Simulation summary

Within transition-state theory on ωB97M-V//r2SCAN+rVV10, H2 adsorbed on amorphous SiO2 with 4.1 OH per nm², carrying the product of O-H* + Mo(PhEt)2 → O-Mo(PhEt)(PhEt·H)* (10 Pa gas pressure, 1.45 nm² cell) (remark: not checked against measurements; one patch of a glass that a learned potential made; the precursor's own reaction is doubtful; the slab has a lower form) is found to have a log10 of the equilibrium fractional coverage by the intact molecule, ignoring reactions (250 °C) of -7.6.
Tricarbonyl(trimethylenemethane)ruthenium adsorbed on a full inhibitor layer of trimethylamine (bound by NMe3 → C3H8N* + ½ H2; 3.2 per nm²) on clean (0001) surface of ruthenium (10 Pa gas pressure, 1.57 nm² cell) was studied in transition-state theory on optB88-vdW//r2SCAN+rVV10 (remark: not checked against measurements; it binds more strongly between the inhibitors; rates may be too high at low temperature; with estimated vibrations), where its log10 of the equilibrium fractional coverage by the intact molecule, ignoring reactions (250 °C) equals -6.8.
Mo(CO)6 adsorbed on a full inhibitor layer of butyltrihydroxysilane (bound by Si(nBu)(OH)3 + NH2* → SiC4H11O3* + NH3; 3.4 per nm²), less one molecule per cell, on amorphous Si3N4 with 4.3 NH2 and 4.3 NH per nm² (1.16 nm² cell, gas at 10 Pa) was studied in transition-state theory on optB88-vdW//r2SCAN+rVV10 (remark: not checked against measurements; one patch of a glass that a learned potential made; the reference layer relaxed to a lower form; the slab has a lower form; with estimated vibrations), where its log10 of the equilibrium fractional coverage by the intact molecule, ignoring reactions (250 °C) equals -2.7.
Within transition-state theory on optB88-vdW//r2SCAN+rVV10, trichloro(cyclopentadienyl)hafnium adsorbed on a full inhibitor layer of aniline (bound by aniline → C6H6N* + ½ H2; 2.0 per nm²) on clean (110) surface of tungsten (10 Pa gas pressure, 1.48 nm² cell) (remark: not checked against measurements; the adsorbed precursor has a lower state, perhaps behind a barrier; with estimated vibrations) is found to have a log10 of the equilibrium fractional coverage by the intact molecule, ignoring reactions (250 °C) of -7.4.
Within transition-state theory on optB88-vdW//r2SCAN+rVV10, tetrakis(dimethylamido)molybdenum adsorbed on a full inhibitor layer of bis(dimethylamino)dimethylsilane (bound by SiMe2(NMe2)2 + H* → SiC4H12N* + C2H7N; 1.8 per nm²) on a-Al$_{2}$O$_{3}$ (7.2 OH/nm²) (10 Pa gas pressure, 1.11 nm² cell) (remark: not checked against measurements; one patch of a glass that a learned potential made; the slab has a lower form; with estimated vibrations) is found to have a log10 of the equilibrium fractional coverage by the intact molecule, ignoring reactions (250 °C) of -7.5.